DFT results

| Crystal | Case | Theory | Remark | Result |
|---|---|---|---|---|
| thermal atomic layer deposition of CoSi2 from Co2(CO)8, followed by Si2Cl6 and then H2, on the Si-terminated CoSi2(111) surface | doses: 10 Pa for 2 s then 100 Pa for 10 s then 100 Pa for 10 s, with 5 s purges | a mean-field microkinetic model on r²SCAN+rVV10//rev-vdW-DF2 (worse than guessing on published processes) | this model missed its lab check; growth from the precursor alone may be false; the model has no sink for the precursor's carbon, so any that stays limits growth; unlimited, CVD-like growth from an endless supply of gas, off the film's composition, with solid C favoured | net Co growth per cycle at 400 °C 7.1 atoms/nm²; net Si growth per cycle at 400 °C 0.52 atoms/nm² |
| thermal ALD of CoSi on Co/Si-terminated CoSi(100) from CoCp(CO)2, then SiCl4, then H2 | doses: 10 Pa for 2 s then 100 Pa for 10 s then 100 Pa for 10 s, with 5 s purges | a mean-field microkinetic model on optB88-vdW//rev-vdW-DF2 (worse than guessing on published processes) | this model missed its lab check; growth from the precursor alone may be false; the model has no sink for the precursor's carbon, so any that stays limits growth; no growth of CoSi, with solid C favoured; that may be false, as this functional puts deposition too far uphill | net Co growth per cycle at 100 °C 0.00 atoms/nm²; net Si growth per cycle at 100 °C 0.00 atoms/nm² |